Computed values

| crystal | symmetry | method | result |
|---|---|---|---|
| Li2HgSnSe4 | I-42m | r²SCAN+rVV10, averaged at 300 K | mean hole mass 0.84 mₑ |
| DyAgTe₂ | P4̄2₁m | r²SCAN, averaged at 300 K, over all directions | mean hole mass 0.47 mₑ |
| Sr₂OI₂ | Ibam | r²SCAN+rVV10, averaged at 300 K | mean hole mass 1.41 mₑ |
| CaMoN₃ | C2/m | r²SCAN, averaged at 300 K, over all directions | mean hole mass 2.65 mₑ |
| SrLu₂S₄ | Pnma | r²SCAN+rVV10, averaged at 300 K | mean hole mass 0.85 mₑ |
| antiperovskite Ca3BiN | Pm-3m | a calculation of effective masses (r²SCAN on HSE06's structure, without spin-orbit coupling) | mean hole mass 0.28 mₑ; hole mass in the lightest direction 0.28 mₑ; hole mass in the heaviest direction 0.28 mₑ; density-of-states mass of the holes 0.54 mₑ; holes' distance to the next band at their edge 0.00 eV; holes' least distance to the next band, among the states near their edge 0.00 eV |
| Li₂TeCl₆ | P3̄1m | r²SCAN+rVV10, averaged at 300 K | mean hole mass 1.76 mₑ |
| pyrochlore Y2Hf2O7 | Fd-3m | r²SCAN, without spin-orbit coupling, averaged at 300 K, over all directions | mean hole mass 1.38 mₑ |